Calculations on the reaction Si-H* + MoF6 → Si-F* + MoHF5 on (0001)-oriented 4H-SiC whose topmost Si atoms each carry one chemisorbed H (supercell area 0.98 nm², p_gas = 10 Pa) with transition-state theory on optB88-vdW//r²SCAN+rVV10 (remark: r2SCAN+rVV10 missed its lab check on sticking probabilities; an electron probably moves on adsorption; on the hexagonally stacked one of this polytype's two terraces) yield a log10 of the net turnover frequency in s⁻¹ at 150 °C, neglecting competing reactions of -13.4, a log10 of the net turnover frequency in s⁻¹ at 250 °C, neglecting competing reactions of -10.8, a log10 of the net turnover frequency in s⁻¹ at 350 °C, neglecting competing reactions of -9.1 and a log10 of the net turnover frequency in s⁻¹ at 450 °C, neglecting competing reactions of -7.8. With transition-state theory on HSE06-D3(BJ)//r²SCAN+rVV10, we obtain for tetrakis(ethylmethylamido)hafnium adsorbed on a-HfO2 with 6.7 F/nm² (A = 1.19 nm² per cell) (remark: not checked against measurements; crowded by its periodic images; one patch of a glass that a learned potential made; the slab has a lower form) an Arrhenius E_a for molecular desorption at 250 °C of 2.76 eV, a base-10 logarithm of the rate constant for desorption of the intact molecule in s⁻¹ at 150 °C of -9.4, a base-10 logarithm of the rate constant for desorption of the intact molecule in s⁻¹ at 250 °C of -3.1, a base-10 logarithm of the rate constant for desorption of the intact molecule in s⁻¹ at 350 °C of 1.1 and a base-10 logarithm of the rate constant for desorption of the intact molecule in s⁻¹ at 450 °C of 4.2. With transition-state theory on rev-vdW-DF2//r²SCAN+rVV10, we obtain for the reaction [C2H6N]* + Ru(tmm)(CO)3 → [C2H6N]Ru(tmm)(CO)2* + CO (Ru(tmm)(CO)3 = tricarbonyl(trimethylenemethane)ruthenium) at a full inhibitor layer of (dimethylamino)trimethylsilane (bound by SiMe3(NMe2) → SiC3H9* + C2H6N*; 0.7 per nm²) on dehydrated amorphous SiO2 with 1.4 free OH groups per nm² and strained, exposed Si atoms (supercell area 1.45 nm², p_gas = 10 Pa) (remark: not checked against measurements; an unconfirmed saddle; one patch of a glass that a learned potential made; the slab has a lower form; with estimated vibrations) a log10 of the net turnover frequency in s⁻¹ at 150 °C, neglecting competing reactions of -19.9, a log10 of the net turnover frequency in s⁻¹ at 250 °C, neglecting competing reactions of -16.3 and a log10 of the net turnover frequency in s⁻¹ at 350 °C, neglecting competing reactions of -13.9. With transition-state theory on rev-vdW-DF2//r²SCAN+rVV10, we obtain for the reaction HfCpCl3 → Hf(C5H5)Cl2* + Cl* (HfCpCl3 = trichloro(cyclopentadienyl)hafnium) at a full inhibitor layer of acetylacetone (enol) (bound by Hacac → C5H7O2* + ½ H2; 2.5 per nm²) on Ru(0001) (clean surface) (supercell area 1.57 nm², p_gas = 10 Pa) (remark: not checked against measurements; from a constrained structure, not a true saddle; the inhibitors move aside, over an unknown barrier; the top may be a constrained point on the way into the layer; with estimated vibrations) a log k (base 10, k in s⁻¹) for the surface reaction from the adsorbed state at 250 °C of 0.7. With HSE06-D3(BJ)//r²SCAN+rVV10, we obtain for the reaction Zr(NMe2)4 → Zr(NMe2)3* + NMe2* (Zr(NMe2)4 = tetrakis(dimethylamido)zirconium) at a full inhibitor layer of aniline (bound by aniline + OH* → C6H6N* + H2O; 2.3 per nm²), less one molecule per cell, on m-ZrO2(-111) hydroxylated with 4.5 bridging OH nm⁻² (A = 1.33 nm² per cell) (remark: not checked against measurements; other bonds change too) a ΔE_rxn (separated reactants → adsorbed products) of -2.79 eV. Calculations on the reaction Ru(acac)2(CO)2 → RuC12H14O6* (in which the surface's Si-Si bond parts; Ru(acac)2(CO)2 = bis(acetylacetonato)dicarbonylruthenium) on H-terminated Si(100)-(2×1), one H per surface dimer atom (supercell area 2.36 nm², p_gas = 10 Pa) with transition-state theory on optB88-vdW//r²SCAN+rVV10 (remark: r2SCAN+rVV10 missed its lab check on sticking probabilities; with estimated vibrations) yield a log k (base 10, k in s⁻¹) for the surface reaction from the adsorbed state at 250 °C of -7.6. With r²SCAN+rVV10, we obtain for the reaction MoO2Cl2 → MoO2Cl* + Cl* at a full inhibitor layer of 3-hexyne (bound by hexyne + H* → C6H11*; 2.8 per nm²), less one molecule per cell, on wurtzite CoO(0001) with 5.7 bridging OH per nm² (a model of cobalt's native oxide) (1.40 nm² cell) (remark: not checked against measurements; a surface atom is drawn up, over an unknown barrier; the reference layer relaxed to a lower form) a ΔE_rxn (separated reactants → adsorbed products) of -2.20 eV. With transition-state theory on r²SCAN+rVV10, we obtain for the reaction Cu(hfac)2 → Cu(hfac)* + hfac* (Cu(hfac)2 = bis(hexafluoroacetylacetonato)copper) at a full inhibitor layer of butanethiol (bound by BuSH → C4H9S* + ½ H2; 6.1 per nm²) on Cu(111) (clean surface) (supercell area 1.48 nm², p_gas = 10 Pa) (remark: not checked against measurements; a surface atom is drawn up, over an unknown barrier; from a constrained structure, not a true saddle; with estimated vibrations) a base-10 logarithm of the Arrhenius A factor for reaction from the adsorbed precursor state in s⁻¹ at 250 °C of 14.0 and a log k (base 10, k in s⁻¹) for the surface reaction from the adsorbed state at 250 °C of -10.2. Calculations on a full inhibitor layer of (3-aminopropyl)triethoxysilane (bound by APTES + H* → SiC7H18NO2* + C2H6O) on amorphous Al2O3 surface bearing 7.2 OH groups per nm² (A = 1.11 nm², θ = 0.9 molecules nm⁻²) with r²SCAN+rVV10 (remark: one more molecule would fit; one patch of a glass that a learned potential made; the slab has a lower form) yield an average N-Al bond length to the surface of 2.04 Å, an average Si-O bond length to the surface of 1.59 Å, a mean net Bader charge of the largest adsorbed fragment per molecule of 0.85 e and a dipole moment change per cell with respect to the uninhibited surface (positive end outward = positive) of 0.37 e Å. With transition-state theory on r²SCAN+rVV10, we obtain for MoO2Cl2 adsorbed on a full inhibitor layer of bis(dimethylamino)dimethylsilane (bound by SiMe2(NMe2)2 → SiC4H12N* + C2H6N*; 1.3 per nm²) on bare TiSi2(001) in the C54 phase (supercell area 1.57 nm², p_gas = 10 Pa) (remark: not checked against measurements; the slab has a lower form; with estimated vibrations) a log₁₀ of the equilibrium fractional surface coverage of the undissociated molecule at 400 °C, reactions excluded of 0.0. With optB88-vdW//r²SCAN+rVV10, we obtain for HfCl4 adsorbed on a full inhibitor layer of CF3C2H4SH (bound by CF3C2H4SH → C3H4SF3* + ½ H2; 6.1 per nm²) on W(110) (clean surface) (A = 1.48 nm² per cell) (remark: not checked against measurements) an energy of molecular adsorption, with negative values meaning bound of -0.44 eV. Calculations on tricarbonyl(trimethylenemethane)ruthenium adsorbed on a full inhibitor layer of acetic acid (bound by AcOH → C2H3O2* + ½ H2; 7.2 per nm²) on Pt(111) (clean surface) (supercell area 1.67 nm², p_gas = 10 Pa) with transition-state theory on r²SCAN+rVV10 (remark: not checked against measurements; with estimated vibrations) yield a log₁₀ of the equilibrium fractional surface coverage of the undissociated molecule at 250 °C, reactions excluded of -10.9. Calculations on bis(ethylcyclopentadienyl)ruthenium adsorbed on a full inhibitor layer of butanoic acid (bound by nPrCOOH → C4H7O2* + ½ H2; 5.6 per nm²), less one molecule per cell, on bare TiN(100) (1.78 nm² cell) with rev-vdW-DF2//r²SCAN+rVV10 (remark: not checked against measurements) yield an energy of molecular adsorption, with negative values meaning bound of -0.63 eV. With transition-state theory on HSE06-D3(BJ)//r²SCAN+rVV10, we obtain for the reaction Mo(cht)(CO)2* + H2 → MoH(CO)2(cht·H)* on β-Si3N4(0001) with 6.0 OH and 6.0 NH per nm², carrying the product of Mo(cht)(CO)3 → Mo(cht)(CO)2* + CO (supercell area 1.50 nm², p_gas = 10 Pa) (remark: not checked against measurements; an approximate top, which may be no true saddle; the precursor's own reaction is doubtful; the product can fall back, so it assumes a further step that takes 1 s; the slab has a lower form; with estimated vibrations) a log10 of the net turnover frequency in s⁻¹ at 150 °C, neglecting competing reactions of -21.7, a log10 of the net turnover frequency in s⁻¹ at 250 °C, neglecting competing reactions of -19.7, a log10 of the net turnover frequency in s⁻¹ at 350 °C, neglecting competing reactions of -18.3 and a log10 of the net turnover frequency in s⁻¹ at 450 °C, neglecting competing reactions of -17.4. Calculations on H2 adsorbed on a full inhibitor layer of trimethoxy(phenyl)silane (bound by SiPh(OMe)3 → SiC9H13O3* + ½ H2; 1.3 per nm²) on bare Mo(110) (1.54 nm² cell) with r²SCAN+rVV10 yield a dipole moment change per cell upon adsorption (positive end outward = positive) of 0.04 e Å, a ΔΦ of -0.06 eV, a ΔE_ZPE of adsorption of 0.08 eV and a harmonic adsorption entropy at 250 °C and 1 bar of -107 J/(mol K). With optB88-vdW//r²SCAN+rVV10, we obtain for the reaction [C5H5N]* + Ru(tmm)(CO)3 → [C5H5N]Ru(tmm)(CO)2* + CO (Ru(tmm)(CO)3 = tricarbonyl(trimethylenemethane)ruthenium) at a full inhibitor layer of pyridine (bound by pyridine → C5H4N* + H*; 2.0 per nm²) on amorphous MoO3 with 4.1 OH/nm² (model of the native oxide on Mo) (A = 1.46 nm² per cell) (remark: not checked against measurements; one patch of a glass that a learned potential made) an E(separated products) − E(separated reactants) of 1.21 eV.